Computed values

| Crystal | Symmetry | System | Method | Remark | Result |
|---|---|---|---|---|---|
| LuNpF8 | P422, #89 | - | r2SCAN | the magnetic order is undecided | maximum local moment m_max 1.79 μ_B; saturation magnetisation μ_0M_s 0.19 T; energy of the lowest non-ferromagnetic order relative to the ferromagnetic state 0.0 meV per magnetic atom |
| manganese bromide (MnBr2) | Pnnm, #58 | - | r²SCAN+rVV10 | - | cell volume per atom 26 Å3/atom |
| BaBiO(BO3) | C2/m, #12 | - | HSE06 | - | calculated minimum direct band gap 4.94 eV |
| KMnHO | Cmce, #64 | - | r²SCAN+rVV10 | - | formation energy from the elements -1.1 eV per atom |
| Zr3Rh2IrBi3 | Imm2, #44 | - | r²SCAN+D4 | - | cell volume per atom 22 Å3/atom |
| CsKCl2 | R-3m, #166 | - | PBE | - | net magnetization 0.0 μ_B/atom |
| Ni7O8 | P4/mmm, #123 | - | PBE+U | - | maximum local moment m_max 1.68 μ_B; saturation magnetisation μ_0M_s 0.00 T; Fermi-level spin polarization magnitude 0.0 %; energy of the lowest non-ferromagnetic order relative to the ferromagnetic state -19 meV per magnetic atom |
| CuFeS4 | P21/c, #14 | - | r2SCAN | - | net magnetization 0.1 μ_B/atom |
| Cs2NaGaAs2 | Ibam, #72 | - | PBE | - | cell volume per atom 33 Å3/atom |
| Ta4O7Cl5 | Cmmm, #65 | start: HSE06 | GW (G0W0 from HSE06) | - | calculated band gap 3.0 eV |
| MoTcFeB2 | Cmmm, #65 | - | r2SCAN | - | mass per unit volume 8.74 g/cm3; formation energy ΔE_cp relative to the most competing phases -4 meV/atom; cohesive energy 6.19 eV per atom; electronic DOS g(E_F) 0.38 per eV per atom |
| Tl4Cr8O25 | Cm, #8 | - | r²SCAN+U | - | maximum local moment m_max 2.29 μ_B; saturation magnetisation μ_0M_s 0.00 T; energy of the lowest non-ferromagnetic order relative to the ferromagnetic state -4 meV per magnetic atom |